Simulation summary

When PtPd5 (P4/mmm, No. 123) is calculated with PET-OMAD-S (machine-learned potential), the ΔE_f is -0.01 eV atom⁻¹.

When InRb2KCl6 (R-3, No. 148) is calculated with r2SCAN meta-GGA, the ΔE_f is -1.96 eV atom⁻¹.

We ran PBEsol+SOC on In2CuSnAu2 (P-4m2, No. 115) (remark: doubtful: it includes the strain energy of another functional's geometry) and found that its ΔE_f is -0.08 eV atom⁻¹.

When SnCdTeO6 (P312, No. 149) is calculated with r2SCAN meta-GGA, the ΔE_f is -1.42 eV atom⁻¹.

We ran PBEsol+D3(BJ) on CaAlSnH (P3m1) and found that its ΔE_f is -0.44 eV atom⁻¹.

When NiTiGe (P-62m, No. 189) is calculated with HSE06 hybrid DFT, the ΔE_f is -0.69 eV atom⁻¹.

We ran r2SCAN+SOC on GaSc2Si2 (P4/mbm, No. 127) and found that its ΔE_f is -0.70 eV atom⁻¹.

When Zn3MgNa2K2P4 (Fmm2, No. 42) is calculated with DFT (PBEsol), the ΔE_f is -0.46 eV atom⁻¹.

We ran DFT (PBEsol) on AlGaSb2 (P2/m, No. 10) and found that its ΔE_f is 0.00 eV atom⁻¹.

When IrVHf2O8 (Cmm2, No. 35) is calculated with r2SCAN meta-GGA, the ΔE_f is -2.70 eV atom⁻¹.

When Ga3Al2P4Sb (R3m) is calculated with PBEsol+D3(BJ) (remark: doubtful: it includes the strain energy of another functional's geometry), the ΔE_f is -0.31 eV atom⁻¹.

We ran DFT (PBEsol) on Ag2IrCuAl2 (F222) and found that its ΔE_f is -0.14 eV atom⁻¹.